{"compound": "NaZn3GaS5", "space_group": "P2_13", "method": "r2SCAN+rVV10", "magnetic moment [μB per atom]": 0.0}
{"compound": "SrY4Si3O13", "space_group": "P-3", "method": "HSE06", "theoretical band gap [eV]": 6.5}
{"compound": "TiHg2", "space_group": "I4/mmm", "system": "(001) facet", "method": "r2SCAN", "work function [eV]": 4.0}
{"compound": "Al5Si4C4N5", "space_group": "P3m1", "method": "G₀W₀@r2SCAN", "theoretical excess of the least direct gap over the band gap by G0W0, before the exciton [eV]": 1.23}
{"compound": "potassium tetrachlorostannate(II)", "space_group": "Cc", "method": "r2SCAN+rVV10", "volume [Å³ per atom]": 28}
{"compound": "IrVO4", "space_group": "I4_1md", "method": "HSE06", "magnetic moment [μB per atom]": 0.3}
{"compound": "PdAlF6", "space_group": "P-1", "method": "r2SCAN", "volume [Å³ per atom]": 11}
{"compound": "GaTaF6", "space_group": "P4_2/mcm", "method": "HSE06", "theoretical band gap [eV]": 4.9}